Computed values

compound  symmetry  case  functional  remark  theoretical E_gap [eV]
GaNbO4  No. 13  -  HISS+SOC  -  5.57
MgZr2Sn  No. 139  -  DFT (r2SCAN)  -  0.00
Y2SSeH2  P-3m1  (11-20) surface, 3.8 Å film  optB88-vdW  -  1.39
(0 1 0) LiP surface  No. 14  4.9 Å slab  DFT (r2SCAN)  -  0.24
MgZrN2  -  (001) film, about 11 Å thick ({11-20} on the underlying hexagonal axes), with Cu for the outermost Mg  hybrid DFT (HSE06)  -  0.00
(0 0 1) Sr3In2P4 surface  No. 58  8.6 Å slab  DFT-PBEsol  -  0.72
(1 1 0) TaRuO4 surface  No. 109  4.8 Å slab  hybrid DFT (HSE06)  -  1.66
Rb2SrZn2Se2S2  No. 8  -  WC  -  1.69
Ge3Si  Pmc21  (010) surface, 13.7 Å film, hydrogen-capped  hybrid DFT (HSE06)  -  1.28
Zn2OSe  I-42d  (110) surface, 3.6 Å film  hybrid DFT (HSE06)  -  3.76
ScVO3  R-3  -  HISS  -  4.08
(11-20) SrCa8Pd6 surface  No. 148  8.6 Å slab  hybrid DFT (HSE06)  -  0.00
(11-20) Pd2TeSe6 surface  No. 162  6.7 Å slab  HSE12s  -  0.73
CeAgCd2  Fm-3m  -  hybrid DFT (HSE06)  -  0.00
(0 1 0) Fe3Al2 surface  No. 43  6.1 Å slab  HISS  -  0.00
Ta2NbGa2  P4/mbm  (100) surface, 3.4 Å film  DFT-PBEsol  -  0.00
NaH2I  No. 11  2D sheet, 2-layer-thick film  HSE06+D3  doubtful: the cell may not be fully relaxed  5.47
(1 1 0) FeRhPd surface  No. 129  3.8 Å slab  HSE12  -  0.00
Ga4AlPSb4  R3m  (11-20) surface, 4.2 Å film  hybrid DFT (HSE06)  -  1.84
Sr2LaMg3Pd6Hg3  No. 22  -  hybrid DFT (HSE06)  -  0.00
AlGaS2Se  No. 8  -  DD-r2SCANH  -  2.50
Cd3ZnTe4  Pmc21  -  hybrid DFT (HSE06)  -  1.63
(10-10) La6IrSn2 surface  No. 189  7.3 Å slab  HISS  -  0.00
(1 0 0) ScFeC2 surface  No. 129  6.6 Å slab  hybrid DFT (HSE06)  -  0.00